Crystal & Functional & Remark & Result \\
\hline
the reaction Mo(C6H6)2* + O* → Mo(cyclo[CCHCHCHCHCH])(C6H6)* + OH* on Mo(110) & harmonic transition-state theory on r²SCAN+rVV10//rev-vdW-DF2 & the same calculation in rev-vdW-DF2 missed its lab check on barriers & common logarithm of the rate constant of the forward reaction in s⁻¹ per site, at 200 °C and unit coverages -1.2; common logarithm of the rate constant of the forward reaction in s⁻¹ per site, at 300 °C and unit coverages 1.3; common logarithm of the rate constant of the forward reaction in s⁻¹ per site, at 400 °C and unit coverages 3.0; log10 of the reverse rate constant in s⁻¹ at 300 °C, per site at unit coverages -22.4 \\
carbon-depositing step CH2C(O)CHC(C)O* → CH2C(O)CHCO* + C* on the (10-11) face of ruthenium & harmonic transition-state theory on rev-vdW-DF2 & this method missed its lab check on barriers & log10 of the forward rate constant in s⁻¹ at 200 °C -0.3; log10 of the forward rate constant in s⁻¹ at 300 °C 2.2; log10 of the forward rate constant in s⁻¹ at 400 °C 4.0; log10 of the reverse rate constant in s⁻¹ at 300 °C, per site at unit coverages -6.1 \\